DFT results

amorphous-phase InGaZnO$_4$, O atom (bonded to 1 In and 2 Ga; 3.51 Å from the defect) at interstitial H (charge -1; as a hydroxyl; nearest metals Ga at 2.6 Å, Zn at 2.6 Å, Zn at 2.8 Å, In at 2.9 Å and In at 3.1 Å) by LAK on r2SCAN geometries (remark: such values missed their lab check; a learned potential made the glass; metals trap two of the electrons, and in HSE06 such forms are almost never as stable as charge +1) -> ¹⁷O NMR quadrupolar coupling parameter C_Q 4.33 MHz